Computed values

- orthorhombic AgInO (space group #67): r2SCAN (remark: doubtful: it includes the strain energy of another functional's geometry) E_f -0.37 eV per atom
- Ta4WZr2C7 (space group Cm): AM05 (remark: doubtful: it includes the strain energy of another functional's geometry) E_f -0.64 eV per atom
- BaSrMo2O6 (space group P4/mmm): PBEsol E_f -2.53 eV per atom
- CuO (space group P63/mmc): MACE-MPA-0 (machine-learned potential) E_f -0.50 eV per atom; vs expt.: CuO (C2/c): formation enthalpy -157 kJ/mol (298 K)